Compound	Symmetry	System	Method	Result
SnPb3F4Br4	Cm	+1.6% uniaxial strain parallel to [010]	rVV10	lattice constant a 12.22 Å; b 9.158 Å; unit cell dimension c 6.532 Å; volumetric mass density 5.823 g/cm3; ⟨dNN⟩ 2.585 Å; shortest Sn nearest-neighbour distance 2.201 Å
BeCdSSe	Pmc21	-	r2SCAN+D3(BJ)	minimum optical phonon frequency ω_min at the Γ point (imaginary modes negative) 51.58 cm⁻¹; mean clamped-ion dielectric constant 5.705; static refractive index n(0) averaged over directions 2.388